At the ωB97M-V//ωB97X-D3(BJ) level, the reactant complex of the gas-phase protolysis MoO2Br2 + (CH3)3CNH2 → MoO2((CH3)3CNH)Br + HBr (multiplicity = 1) (remark: not checked against measurements) shows an enthalpy relative to the separated reactants at 298 K of -81.7 kJ/mol.

According to r²SCAN-D4//ωB97X-D3(BJ), an intermediate complex in the ligand exchange WF6 + Al(CH3)2Cl → WClF5 + Al(CH3)2F in the gas phase (singlet state, old and new bonds both present) (remark: not checked against measurements) has an enthalpy relative to the separated reactants at 298 K of -25.3 kJ/mol.

At the ωB97M-V//ωB97X-D3(BJ) level, the initial complex of Si(CH3)4 with AlCl3 on the gas-phase ligand-exchange pathway to SiCl(CH3)3 + Al(CH3)Cl2 (multiplicity = 1) (remark: not checked against measurements) shows an enthalpy relative to the separated reactants at 298 K of -35.4 kJ/mol.

According to PW6B95-D3(BJ)//ωB97X-D3(BJ), the initial complex of RhF6 with AlH3 on the gas-phase ligand-exchange pathway to RhHF5 + AlH2F (multiplicity = 4) (remark: not checked against measurements) has an enthalpy relative to the separated reactants at 298 K of -461.5 kJ/mol.

According to PW6B95-D3(BJ)//ωB97X-D3(BJ), the initial complex of Ga(CH3)3 with AlI3 on the gas-phase ligand-exchange pathway to Ga(CH3)2I + Al(CH3)I2 (multiplicity = 1) (remark: not checked against measurements) has an enthalpy relative to the separated reactants at 298 K of -41.2 kJ/mol.

At the ωB97M-V//ωB97X-D3(BJ) level, an intermediate of the gas-phase oxidative addition Mo(CH2CHCH2)Cp(CO) + H2 → MoH2(CH2CHCH2)Cp(CO) (singlet state, old and new bonds both present) (remark: not checked against measurements) shows an enthalpy relative to the separated reactants at 298 K of -79.1 kJ/mol.

At the r²SCAN-D4//ωB97X-D3(BJ) level, the TaH(CH3)2Cl2···BH2CH3 product complex formed by gas-phase ligand exchange between Ta(CH3)3Cl2 and BH3 (multiplicity = 1) (remark: not checked against measurements) shows an enthalpy relative to the separated reactants at 298 K of -155.9 kJ/mol.

At the PW6B95-D3(BJ)//ωB97X-D3(BJ) (ωB97X-V for some structures) level, the product complex of the gas-phase ligand exchange MoOCl4 + AlH3 → MoH(O)Cl3 + AlH2Cl (singlet) (remark: not checked against measurements) shows an enthalpy relative to the separated reactants at 298 K of -204.7 kJ/mol.

According to ωB97M-V//ωB97X-D3(BJ), the MoClF4···SiH2ClF product complex formed by gas-phase ligand exchange between MoF5 and SiH2Cl2 (S = 1/2) (remark: not checked against measurements) has an enthalpy relative to the separated reactants at 298 K of -71.9 kJ/mol.

At the ωB97M-V//ωB97X-D3(BJ) level, the reactant complex for gas-phase abstraction from TiBr4 by SiCl3 to give TiBr3 and SiBrCl3 (S = 1/2) (remark: not checked against measurements) shows an enthalpy relative to the separated reactants at 298 K of -23.5 kJ/mol.

According to PW6B95-D3(BJ)//ωB97X-D3(BJ), the reactant complex of the gas-phase abstraction Ru(cymene)(tmm) + H → Ru(cyclo[C(CH(CH3)2)CHCHC(CH2)CHCH])(tmm) + H2 (doublet; cymene: p-cymene, tmm: trimethylenemethane) (remark: not checked against measurements) has an enthalpy relative to the separated reactants at 298 K of -0.1 kJ/mol.

At the r²SCAN-D4//ωB97X-D3(BJ) level, the reactant complex of the gas-phase reaction Hf(CH3O)3Cp + HOSiH2OSiH2OH → Hf(OSiH2OSiH2OH)(CH3O)3 + CpH (singlet; path: direct proton transfer from the second OH; second reactant: a molecular model of a pair of neighbouring silanols; surface modeled: silica) (remark: not checked against measurements) shows an enthalpy relative to the separated reactants at 298 K of -70.0 kJ/mol.

According to PW6B95-D3(BJ)//ωB97X-D3(BJ), the reactant complex of the gas-phase reaction Al(CH3CH(CH3)O)(CH3)2 + Si(OH)(OSiH3)3 → Al(OSi(OSiH3)3)(CH3CH(CH3)O)(CH3) + CH4 (singlet; second reactant: a molecular model of a lone silanol; surface modeled: silica) (remark: not checked against measurements) has an enthalpy relative to the separated reactants at 298 K of -103.9 kJ/mol.

According to PBE0-D3(BJ)//ωB97X-D3(BJ), the pre-reaction complex of the gas-phase ligand exchange MoCl5 + SiH3N(CH3)2 → Mo(N(CH3)2)Cl4 + SiH3Cl (S = 1/2) (remark: not checked against measurements) has an enthalpy relative to the separated reactants at 298 K of -68.6 kJ/mol.

At the ωB97M-V//ωB97X-D3(BJ) level, the product complex of the gas-phase protolysis GaF3 + HCl → GaClF2 + HF (singlet) (remark: not checked against measurements) shows an enthalpy relative to the separated reactants at 298 K of -84.5 kJ/mol.

According to ωB97M-V//ωB97X-D3(BJ), the reactant complex of the gas-phase reaction Al(CH3CH(CH3)O)(CH3)2 + Si(OH)2(OSiH3)2 → Al(OSi(OH)(OSiH3)2)(CH3)2 + CH3CH(CH3)OH (singlet; second reactant: a molecular model of a geminal silanol; surface modeled: silica) (remark: not checked against measurements) has an enthalpy relative to the separated reactants at 298 K of -107.0 kJ/mol.

According to PW6B95-D3(BJ)//ωB97X-D3(BJ), the pre-reactive complex for MoCl5 + cyclo-(OSiH2OSiH2OSiH2OSiH2) → Mo(OSiH2OSiH2OSiH2OSiH2Cl)Cl4 (gas phase) (doublet; second reactant: a molecular model of a siloxane ring of four Si; surface modeled: silica) (remark: not checked against measurements) has an enthalpy relative to the separated reactants at 298 K of -44.1 kJ/mol.

At the PBE0-D3(BJ)//ωB97X-D3(BJ) level, the product complex (PC) for Rh(CH2CHCH2)3 + HCl → Rh(CH2CHCH2)2Cl + CH3CHCH2 (protolysis, gas phase) (multiplicity = 1) (remark: not checked against measurements) shows an enthalpy relative to the separated reactants at 298 K of -102.0 kJ/mol.

At the PW6B95-D3(BJ)//ωB97X-D3(BJ) level, the product complex of the gas-phase ligand exchange ScCl3 + Al(N(CH3)2)3 → Sc(N(CH3)2)Cl2 + Al(N(CH3)2)2Cl (multiplicity = 1) (remark: not checked against measurements) shows an enthalpy relative to the separated reactants at 298 K of -253.0 kJ/mol.

According to ωB97M-V//ωB97X-D3(BJ), the product complex of the gas-phase reaction HfCpCl3 + Si(NH2)4 → Hf(NH2)CpCl2 + SiCl(NH2)3 (singlet; second reactant: a molecular model of an amino group; surface modeled: silicon nitride) (remark: not checked against measurements) has an enthalpy relative to the separated reactants at 298 K of -95.5 kJ/mol.

According to PBE0-D3(BJ)//ωB97X-D3(BJ), the product complex of the gas-phase abstraction InF3 + SiH3 → InF2 + SiH3F (doublet) (remark: not checked against measurements) has an enthalpy relative to the separated reactants at 298 K of -231.3 kJ/mol.

At the r²SCAN-D4//ωB97X-D3(BJ) level, the NiCl2···CH3OH precursor complex on the gas-phase protolysis pathway to Ni(CH3O)Cl + HCl (triplet multiplicity) (remark: not checked against measurements) shows an enthalpy relative to the separated reactants at 298 K of -89.8 kJ/mol.

According to PW6B95-D3(BJ)//ωB97X-D3(BJ), the NbHI4···Al(CH3)2I product complex formed by gas-phase ligand exchange between NbI5 and AlH(CH3)2 (multiplicity = 1) (remark: not checked against measurements) has an enthalpy relative to the separated reactants at 298 K of -141.2 kJ/mol.

At the PW6B95-D3(BJ)//ωB97X-D3(BJ) level, the reactant complex of the gas-phase abstraction Ti(N(CH3)2)4 + CH3 → Ti(CH3NCH2)(N(CH3)2)3 + CH4 (S = 1/2) (remark: not checked against measurements) shows an enthalpy relative to the separated reactants at 298 K of -8.9 kJ/mol.

According to r²SCAN-D4//ωB97X-D3(BJ), the BCl2CH3···Al(CH3)2Cl product complex formed by gas-phase ligand exchange between BCl3 and Al(CH3)3 (multiplicity = 1) (remark: not checked against measurements) has an enthalpy relative to the separated reactants at 298 K of -156.2 kJ/mol.

According to PBE0-D3(BJ)//ωB97X-D3(BJ), an intermediate of the gas-phase protolysis Pt(MeCp)(CH3)3 + HCOOH → Pt(HCOO)(MeCp)(CH3)2 + CH4 (singlet, whose only reacting bonds are the old Pt-C and the new H-C) (remark: not checked against measurements) has an enthalpy relative to the separated reactants at 298 K of 138.0 kJ/mol.

At the ωB97M-V//ωB97X-D3(BJ) level, an intermediate of the gas-phase abstraction RuCl2(CO)3 + H → RuCl(CO)3 + HCl (doublet, with both the old and the new bonds, off the path) (remark: not checked against measurements) shows an enthalpy relative to the separated reactants at 298 K of -179.1 kJ/mol.

At the PBE0-D3(BJ)//ωB97X-D3(BJ) level, the pre-abstraction complex for SiH(CH3)3 + O → Si(CH3)3 + OH (gas phase) (triplet multiplicity) (remark: not checked against measurements) shows an enthalpy relative to the separated reactants at 298 K of -9.7 kJ/mol.

At the r²SCAN-D4//ωB97X-D3(BJ) level, the reactant complex of the gas-phase reaction SiCl3(CH2CH2CH3) + Si(O)(OSiH3)3 → SiCl3(CH2CHCH3) + Si(OH)(OSiH3)3 (doublet; second reactant: a molecular model of a non-bridging oxygen, which is an Si-O radical; surface modeled: silica) (remark: not checked against measurements) shows an enthalpy relative to the separated reactants at 298 K of -24.8 kJ/mol.

At the r²SCAN-D4//ωB97X-D3(BJ) level, the TaBr5···HCOOH precursor complex on the gas-phase protolysis pathway to Ta(HCOO)Br4 + HBr (multiplicity = 1) (remark: not checked against measurements) shows an enthalpy relative to the separated reactants at 298 K of -80.8 kJ/mol.

At the r²SCAN-D4//ωB97X-D3(BJ) level, the reactant complex of the gas-phase insertion IrH(CO)4 + SiH2 → Ir(SiH3)(CO)4 (singlet) (remark: not checked against measurements) shows an enthalpy relative to the separated reactants at 298 K of -67.9 kJ/mol.

At the ωB97M-V//ωB97X-D3(BJ) level, the reactant complex of the gas-phase reaction Si(CH3)2(N(CH3)2)2 + SiF(OH)(OSiH3)2 → Si(CH3)2(N(CH3)2)(OSiF(OSiH3)2) + HN(CH3)2 (singlet; second reactant: a molecular model of a silanol beside a fluoride; surface modeled: silica) (remark: not checked against measurements) shows an enthalpy relative to the separated reactants at 298 K of -50.6 kJ/mol.